DFT results

Q: What does DFT (r2SCAN) give for Nb2CAs MAX phase?
A: The majority-minus-minority spin polarisation of the current is 0.0 %.

Task: estimate the DFT-PBEsol result for La2CI (#194).
Answer: majority-minus-minority spin polarisation of the current 0.0 % and intermediate-to-minimum plasma frequency ratio 5.0

Q: What does r2SCAN+rVV10 give for cobalt ditelluride (#164)?
A: The majority-minus-minority spin polarisation of the current is 0.0 %, the vF (rms) is 6.44 10⁵ m/s, the lowest plasma frequency ωp along any direction is 3.40 eV, the product of bulk resistivity and electron mean free path is 15.2 10⁻¹⁶ Ω m², the ρ × λ (best axis) is 12.2 10⁻¹⁶ Ω m² and the ρλ figure of merit along the least favorable axis is 29.1 10⁻¹⁶ Ω m².

Task: estimate the r2SCAN+rVV10 result for CaTl2 (#194).
Answer: majority-minus-minority spin polarisation of the current 0.0 %, vF (rms) 5.83 10⁵ m/s, lowest plasma frequency ωp along any direction 2.43 eV, product of bulk resistivity and electron mean free path 39.5 10⁻¹⁶ Ω m², ρ × λ (best axis) 36.3 10⁻¹⁶ Ω m² and ρλ figure of merit along the least favorable axis 48.0 10⁻¹⁶ Ω m²

Task: estimate the DFT (r2SCAN) result for ScReGe2 (#55).
Answer: majority-minus-minority spin polarisation of the current 0.0 %

Task: estimate the DFT-PBE result for ZrReSi (#189).
Answer: majority-minus-minority spin polarisation of the current 0.0 %

Task: estimate the DFT (r2SCAN) result for PdBe12 (#139).
Answer: majority-minus-minority spin polarisation of the current 0.0 %, lowest plasma frequency ωp along any direction 3.60 eV, max. eigenvalue of the ωp tensor 4.65 eV, product of bulk resistivity and electron mean free path 20.8 10⁻¹⁶ Ω m², ρ × λ (best axis) 15.6 10⁻¹⁶ Ω m² and ρλ figure of merit along the least favorable axis 25.0 10⁻¹⁶ Ω m²

Q: What does DFT (r2SCAN) give for Lu2Fe2Ge2C (#12)?
A: The majority-minus-minority spin polarisation of the current is 0.0 %, the lowest plasma frequency ωp along any direction is 1.58 eV, the max. eigenvalue of the ωp tensor is 2.89 eV, the product of bulk resistivity and electron mean free path is 28.4 10⁻¹⁶ Ω m², the ρ × λ (best axis) is 18.4 10⁻¹⁶ Ω m² and the ρλ figure of merit along the least favorable axis is 51.0 10⁻¹⁶ Ω m².

Q: What does DFT (r2SCAN) give for Nb5Pt3 (#31)?
A: The majority-minus-minority spin polarisation of the current is 0.0 %, the lowest plasma frequency ωp along any direction is 1.97 eV, the max. eigenvalue of the ωp tensor is 2.76 eV, the product of bulk resistivity and electron mean free path is 20.3 10⁻¹⁶ Ω m², the ρ × λ (best axis) is 16.3 10⁻¹⁶ Ω m² and the ρλ figure of merit along the least favorable axis is 23.5 10⁻¹⁶ Ω m².

Task: estimate the DFT (r2SCAN) result for NaRe2O6 (#225).
Answer: majority-minus-minority spin polarisation of the current 0.0 %, lowest plasma frequency ωp along any direction 5.89 eV, max. eigenvalue of the ωp tensor 5.89 eV, product of bulk resistivity and electron mean free path 11.5 10⁻¹⁶ Ω m², ρ × λ (best axis) 11.5 10⁻¹⁶ Ω m² and ρλ figure of merit along the least favorable axis 11.5 10⁻¹⁶ Ω m²

Q: What does DFT (r2SCAN) give for LiRhPdGe (Pnma)?
A: The majority-minus-minority spin polarisation of the current is 0.0 %, the lowest plasma frequency ωp along any direction is 4.60 eV, the max. eigenvalue of the ωp tensor is 5.80 eV, the product of bulk resistivity and electron mean free path is 13.9 10⁻¹⁶ Ω m², the ρ × λ (best axis) is 9.3 10⁻¹⁶ Ω m² and the ρλ figure of merit along the least favorable axis is 18.5 10⁻¹⁶ Ω m².

Q: What does r2SCAN+rVV10 give for NiGeSi2 (#164)?
A: The majority-minus-minority spin polarisation of the current is 0.0 %, the vF (rms) is 5.23 10⁵ m/s, the lowest plasma frequency ωp along any direction is 0.71 eV, the product of bulk resistivity and electron mean free path is 29.6 10⁻¹⁶ Ω m², the ρ × λ (best axis) is 20.1 10⁻¹⁶ Ω m² and the ρλ figure of merit along the least favorable axis is 495.5 10⁻¹⁶ Ω m².